DFT results

- tetragonal Zr5Cu3 (P4/mmm, No. 123), neutral copper vacancy defect (12-fold site), Cu-rich limit, 32-atom supercell: hybrid DFT (HSE06) (remark: doubtful: it includes the strain energy of another functional's geometry) defect formation energy 1.28 eV
- monoclinic In4Ga2P5As (Pm, No. 6), neutral phosphorus vacancy defect (site 5 of 5), supercell size: 24 atoms, reference: pure elements: DFT-PBEsol defect formation energy 2.19 eV
- rhombohedral Sc4Zn3Al (R-3m, No. 166), neutral scandium vacancy defect (14-fold site), supercell size: 32 atoms, reference: pure elements: vdW-DF3-opt1 (remark: doubtful: it includes the strain energy of another functional's geometry) defect formation energy 2.35 eV
- monoclinic Sr2WAgO6 (C2/m, No. 12), neutral hydrogen at an interstitial site, supercell size: 30 atoms, reference: pure elements: BEEF-vdW (remark: doubtful: it includes the strain energy of another functional's geometry) defect formation energy -0.81 eV
- tetragonal AgAl5 (P4/mmm, No. 123), neutral aluminum vacancy defect (site 3 of 3), Al-rich limit, 24-atom supercell: hybrid DFT (HSE06) (remark: doubtful: it includes the strain energy of another functional's geometry) defect formation energy 0.59 eV
- rhombohedral Ag4Al3 (R3, No. 146), neutral silver vacancy defect (site 1 of 2), Ag-rich limit, 28-atom supercell: DFT (LDA) (remark: doubtful: it includes the strain energy of another functional's geometry) defect formation energy 0.92 eV
- tetragonal Ta5Sb4 (I4/m, No. 87), neutral tantalum vacancy defect (12-fold site), Sb-rich limit, 27-atom supercell: DFT-PBEsol defect formation energy 3.22 eV
- ZrCoC (P-62m), neutral C vacancy (9-fold site), 27-atom cell, from the pure elements: PET-OMat-S (machine-learned potential) defect formation energy 1.26 eV